trigonal RbLiSnCl6(11-20) surface (P312, No. 149), t_film = 13.0 Å
functional: DFT-PBEsol
ionization potential: 6.52 eV

orthorhombic RbKS(110) surface (Pnma, No. 62), t_film = 10.6 Å
functional: N12-SX
ionization potential: 3.35 eV

KBaSb (P63/mmc), (11-20) surface, 11.9 Å film
functional: DFT-r2SCAN
ionization potential: 2.67 eV

wolframite-type indium orthoniobate(001) surface, t_film = 5.1 Å
functional: DFT-PBEsol
ionization potential: 6.95 eV

triclinic TaTe4I (P-1, No. 2), 2D form, 2-layer-thick film
functional: TASK
ionization potential: 5.16 eV

rhombohedral MgPb4S2Se3(11-20) surface (R3m, No. 160), t_film = 6.2 Å
functional: r²SCAN+rVV10
remark: doubtful: the cells may differ in a second way, such as a distortion that only some of them made, so their differences needn't come from the stated change
ionization potential: 4.73 eV

tetragonal SrAuAs(110) surface (I41md, No. 109), t_film = 4.6 Å
functional: HSE03
ionization potential: 3.69 eV

rhombohedral InGaF6(11-20) surface (R-3, No. 148), t_film = 5.2 Å
functional: HISS
ionization potential: 12.33 eV

BaInTaO5, (110)-oriented slab, ca. 11 Å thick, in the ordered crystal's own setting, outermost Ba sites occupied by Ca
functional: DFT-PBEsol
ionization potential: 6.38 eV

monoclinic aluminium oxide(001) surface (C2/c, No. 15), t_film = 11.6 Å
functional: DFT-PBEsol
ionization potential: 6.35 eV

GaAlSe3, neutral Al-on-Ga antisite in a sheet, 60 atoms per supercell
functional: rMS-RPBEl
ionization potential: 6.15 eV

monoclinic SnHfSe3 (P21/m, No. 11), 2D form, 1 layer thick
functional: N12-SX
ionization potential: 5.13 eV

dilithium oxide, (311)-oriented slab, thickness ≈ 14 Å
functional: TM
ionization potential: 4.30 eV

Na2ZnPH (P21/m), (100) surface, 12.0 Å film
functional: DFT-HSE06
ionization potential: 2.52 eV

monoclinic calcium pyroniobate(110) surface (C2/m, No. 12), t_film = 16.4 Å
functional: DFT-PBEsol
ionization potential: 6.68 eV

CaSn2Br6 (C2/m), sheet, 3 layers
functional: rVV10
ionization potential: 6.54 eV

rhombohedral cobaltic chloride (R-3, No. 148), 2D form, 1 layer thick
functional: DFT-HSE06
ionization potential: 8.30 eV

KCaBiI6 (P312), (11-20) surface, 15.8 Å film
functional: DFT-r2SCAN
ionization potential: 6.44 eV

orthorhombic TlCdSb(010) surface (Pnma, No. 62), t_film = 9.9 Å
functional: DFT-HSE06
ionization potential: 4.31 eV

sodium metagallate, (010)-oriented slab, thickness ≈ 7 Å
functional: DFT-HSE06
ionization potential: 6.90 eV

zircon-type LuVO4 (I41/amd), (100) surface, 7.0 Å film
functional: r²SCAN+D3(BJ)-ATM
ionization potential: 7.75 eV

hexagonal lanthanum indium oxide(11-20) surface (P63/mmc, No. 194), t_film = 7.6 Å
functional: DFT-r2SCAN
ionization potential: 5.31 eV

orthorhombic gallium monosulfide(100) surface (Pnnm, No. 58), t_film = 10.4 Å
functional: AM05
ionization potential: 5.48 eV
measured: GaS (P63/mmc): ionisation energy = 6.5 eV

Mg3ZnO4 (Imm2), (100) surface, 3.5 Å film
functional: mBEEF
ionization potential: 5.51 eV